Within MACE-MPA-0 (machine-learned potential), Mn2GdSb2 [P-3m1] (at 6 GPa) is found to have a volume of 22.1 Å³ per atom.
Ga4Te2SeS [P3m1] (P3m1 order with 12% unlike pairs) was studied in HSEsol (remark: doubtful: it includes the strain energy of another functional's geometry), where its energy relative to the P3m1 order with 25% unlike pairs equals 0.146 meV/atom.
Within DFT-PBEsol, Ga6P5As [P-4m2] (+1% uniaxial strain along [100], other dimensions held) (remark: doubtful) is found to have an electron effective mass of 0.32 electron masses.
Within GLLB-SC, a sheet of HfBr2 is found to have a calculated band gap of 1.54 eV.
Within MACE-MPA-0 (machine-learned potential), Ti2SrBaO6 [Fm-3m] is found to have a bulk modulus of 174 GPa.
Within CHGNet 0.3.0 (machine-learned potential), Ni3Pd [P4/mmm] (-1.2% uniaxial strain along [110]) is found to have an energy relative to the unstrained cell of 0.648 meV/atom and a uniaxial stress, positive in tension of -1.290 GPa.
Within DFT (LDA), NbN [P6_3mc] is found to have a density of states within about 0.2 eV of the Fermi level of 0.295 states/eV per atom and a mean Fermi velocity of 3.346 10⁵ m/s.
Ti2MoRu3Si3 [Amm2] was studied in DFT-PBEsol, where its volume equals 13.9 Å³ per atom.